Calculated properties

Formula, Symmetry, Theory, Result
Ga4La2Ba6O15, Cc, r2SCAN shifted to the HSE06 gap, n(0) 1.93; electronic contribution to the dielectric constant 3.74; optical constant n at 589 nm 1.97; Δn(λ → ∞) 0.008; birefringence Δn at 589 nm 0.008; Abbe number (νd) 39
Ag3ZnCr8Se16, R3m, DFT (r2SCAN), log-log slope of magnetic moment versus volume 0.58; bulk modulus B 73.3 GPa
Na2CaPbF8, Pmmm, hybrid DFT (HSE06), calculated minimum direct energy gap 3.11 eV; calculated electronic band gap Eg with SOC included 3.14 eV; calculated Eg^dir (with SOC) 3.14 eV
C24H36N2NiO8, P1, r2SCAN+rVV10, NN H–O separation 0.97 Å; NN H–C separation 1.08 Å; NN C–O separation 1.25 Å; distance between nearest carbon atoms 1.39 Å; NN N–C separation 1.47 Å; NN Ni–O separation 2.00 Å
CoMn2Ti3P6O24, P1, r2SCAN+U shifted to the HSE06 gap, calculated absorption threshold measured from the band-gap energy 0.21 eV; absorption threshold for vertical transitions at α = 10 μm⁻¹ 4.19 eV; direct absorption coefficient at 589 nm 0.00 per μm; ideal solar conversion efficiency of a 0.5 micron thick PV cell without phonon-assisted absorption 6.6 %
Ga3CoSr, P63/mmc, DFT (r2SCAN), mean atoms-in-molecules (AIM) charge on Sr 1.28 e; mean atoms-in-molecules (AIM) charge on Co -0.60 e; mean atoms-in-molecules (AIM) charge on Ga -0.23 e
SrSnN2, I-42d, DFT (r2SCAN), hole effective mass in the ab plane 2.6 m_e; effective mass of holes in the c direction 0.45 m_e
ZrTlKF6, P-31c, DFT (r2SCAN), calculated bandgap 5.2 eV
Co2GdB2C, I4/mmm, DFT (r2SCAN), number of 5d electrons per gadolinium atom in filled states 2.0; band center ε_5d − EF of occupied Gd states -3.70 eV; number of 4f electrons per gadolinium atom in filled states 7.1; band center ε_4f − EF of occupied Gd states -4.45 eV; number of 3d electrons per cobalt atom in filled states 7.8; band center ε_3d − EF of occupied Co states -2.06 eV
MgNa2Po2, Ibam, r2SCAN + spin-orbit coupling, spin splitting of the valence band 0.00 meV; valence-band linear Rashba/Dresselhaus spin-splitting coefficient 0.00 eV Å; conduction-band spin splitting 0.00 meV; conduction-band spin-splitting coefficient α 0.00 eV Å
CuPt5Pd2, I4/mmm, DFT (r2SCAN), NN Pt–Cu separation 2.72 Å; distance between nearest platinum atoms 2.72 Å; distance between nearest palladium atoms 2.74 Å
AgCoSc2C, P4/mmm, DFT (r2SCAN), mean atomic volume 15 Å^3/atom